Relaxed structures from a DFT study of gaseous Si(OMe)3(dmp); name: (3-dimethylaminopropyl)trimethoxysilane

They can include metastable forms and fragments. An ion may have rearranged or come apart. Learned potentials proposed many of the starting structures.

The neutral form of Si(OMe)3(dmp) (8 C, 21 H, 1 N, 3 O and 1 Si atoms, singlet), relaxed in ωB97X-D3(BJ):
34
pbc="F F F"
Si 0.48 0.283 0.849
C 2.566 1.203 2.284
O 1.184 0.929 2.209
H 2.929 1.73 1.384
H 3.158 0.277 2.402
H 2.755 1.841 3.163
C -1.627 1.161 2.303
O -1.113 0.418 1.213
H -1.364 2.229 2.226
H -1.248 0.787 3.267
H -2.725 1.068 2.289
C 0.526 2.546 -0.545
O 0.969 1.209 -0.42
H -0.574 2.596 -0.628
H 0.836 3.16 0.319
H 0.965 2.98 -1.457
C 1.152 -1.441 0.64
C 1.066 -2.094 -0.743
C -0.377 -2.218 -1.221
N -0.998 -0.904 -1.339
C -0.648 -0.236 -2.581
C -2.437 -0.936 -1.147
H 2.206 -1.393 0.962
H 0.643 -2.072 1.391
H 1.651 -1.505 -1.468
H 1.521 -3.099 -0.722
H -0.433 -2.785 -2.175
H -0.945 -2.795 -0.474
H 0.443 -0.174 -2.689
H -1.034 0.795 -2.569
H -1.067 -0.757 -3.469
H -2.961 -1.519 -1.935
H -2.671 -1.372 -0.165
H -2.83 0.091 -1.154

The cation of Si(OMe)3(dmp) (8 C, 21 H, 1 N, 3 O and 1 Si atoms, charge +1, doublet), relaxed in ωB97X-D3(BJ):
34
pbc="F F F"
Si 0.413 0.463 1.001
C 2.525 1.672 2.198
O 1.135 1.37 2.134
H 2.899 2.048 1.231
H 3.108 0.783 2.488
H 2.67 2.451 2.96
C -1.705 0.424 2.695
O -1.185 0.431 1.363
H -1.309 1.274 3.271
H -1.445 -0.513 3.214
H -2.8 0.505 2.635
C 0.155 2.45 -0.768
O 0.526 1.093 -0.515
H -0.895 2.632 -0.488
H 0.795 3.145 -0.201
H 0.285 2.652 -1.842
C 1.113 -1.259 0.887
C 0.935 -2.025 -0.43
C -0.519 -2.136 -0.939
N -0.934 -1.044 -1.806
C -0.166 -0.732 -2.988
C -2.157 -0.331 -1.534
H 2.193 -1.204 1.103
H 0.68 -1.84 1.72
H 1.563 -1.58 -1.216
H 1.296 -3.057 -0.307
H -0.621 -3.047 -1.558
H -1.236 -2.201 -0.109
H 0.459 -1.587 -3.275
H 0.481 0.131 -2.748
H -0.848 -0.455 -3.804
H -3.002 -1.031 -1.671
H -2.147 0.003 -0.482
H -2.261 0.518 -2.219

The neutral form of Si(OMe)2(dmp) (7 C, 18 H, 1 N, 2 O and 1 Si atoms, doublet), relaxed in ωB97X-D3(BJ):
29
pbc="F F F"
Si -0.339 -0.693 0.694
C -1.579 -2.891 1.695
O -1.2 -1.54 1.862
H -0.699 -3.548 1.566
H -2.237 -3.027 0.817
H -2.127 -3.217 2.594
C -2.705 -0.245 -0.528
O -1.339 -0.596 -0.642
H -2.826 0.843 -0.376
H -3.197 -0.762 0.314
H -3.221 -0.523 -1.461
C -0.21 0.999 1.527
C 0.365 2.075 0.603
C 1.659 1.582 -0.042
N 1.414 0.355 -0.806
C 2.589 -0.504 -0.882
C 0.882 0.628 -2.138
H -1.221 1.267 1.879
H 0.41 0.896 2.433
H -0.366 2.328 -0.183
H 0.569 3.012 1.147
H 2.124 2.361 -0.679
H 2.381 1.343 0.756
H 2.914 -0.779 0.132
H 3.43 -0.013 -1.41
H 2.33 -1.43 -1.417
H 1.637 1.125 -2.779
H 0.568 -0.314 -2.608
H -0.006 1.268 -2.066

The cation of Si(OMe)2(dmp) (7 C, 18 H, 1 N, 2 O and 1 Si atoms, charge +1, singlet), relaxed in ωB97X-D3(BJ):
29
pbc="F F F"
Si -0.568 -0.027 0.423
C -0.508 -2.595 1.376
O -0.287 -1.186 1.501
H 0.454 -3.121 1.469
H -0.97 -2.848 0.409
H -1.169 -2.92 2.192
C -3.047 -0.596 -0.542
O -1.637 -0.404 -0.722
H -3.511 0.308 -0.119
H -3.242 -1.453 0.121
H -3.486 -0.797 -1.528
C -0.531 1.643 1.214
C 0.781 2.298 0.716
C 1.754 1.202 0.278
N 1.008 0.206 -0.575
C 1.786 -1.052 -0.739
C 0.706 0.784 -1.92
H -1.414 2.253 0.976
H -0.517 1.506 2.306
H 0.581 2.984 -0.119
H 1.258 2.901 1.501
H 2.62 1.578 -0.287
H 2.123 0.645 1.153
H 2.031 -1.459 0.249
H 2.712 -0.839 -1.292
H 1.183 -1.777 -1.301
H 1.65 1.075 -2.403
H 0.184 0.031 -2.521
H 0.057 1.661 -1.816

The anion of Si(OMe)2(dmp) (7 C, 18 H, 1 N, 2 O and 1 Si atoms, charge -1, singlet), relaxed in ωB97X-D3(BJ):
29
pbc="F F F"
Si -1.641 1.025 1.697
C -3.328 1.107 -0.443
O -2.073 0.707 0.017
H -3.646 2.074 0.002
H -4.118 0.364 -0.203
H -3.308 1.227 -1.545
C -2.31 -1.627 2.027
O -2.431 -0.31 2.486
H -1.369 -2.105 2.371
H -2.325 -1.687 0.921
H -3.151 -2.235 2.414
C 0.143 0.29 1.43
C 1.01 1.252 0.612
C 2.232 0.631 -0.068
N 1.925 -0.504 -0.938
C 3.125 -1.013 -1.562
C 0.895 -0.21 -1.919
H 0.621 0.077 2.406
H 0.063 -0.672 0.897
H 0.39 1.75 -0.154
H 1.373 2.073 1.256
H 2.767 1.422 -0.652
H 2.939 0.268 0.7
H 3.866 -1.282 -0.791
H 3.605 -0.276 -2.251
H 2.895 -1.92 -2.146
H 1.178 0.633 -2.594
H 0.728 -1.102 -2.545
H -0.055 0.042 -1.425
